isolated slab of 8 cation layers cleaved from bulk α-Al₂O₃ (corundum, R-3c) along the (01-12) plane, planes indexed in a 4.8 Å × 4.8 Å × 13.0 Å cell, peroxide-type O adatom coverage of 1 per 24 Å² cell on each face
functional: r2SCAN+rVV10
remark: not checked against measurements; rough
triplet energy relative to the singlet: 3.1 eV

wet-etch step in which aqueous HF₂⁻ breaks the Ge-Si bond of the SiGe cluster model Ge(SiH₃)(OH)₂-SiH₃, 2 extra explicit H2O, [etchant] = 1 M, associative pathway
functional: PBE0-D3(BJ)/SMD//B3LYP-D4
remark: this method missed its lab check; ωB97M-V's barriers for Ge and SiGe are far above those from measured etch rates
Gibbs energy of activation at 25 °C taken as the largest increase from the reactants or any preceding minimum: 134.5 kJ/mol
per-bond log10 TST rate (rate in s⁻¹) for 1 M etchant at T = 25 °C: -10.8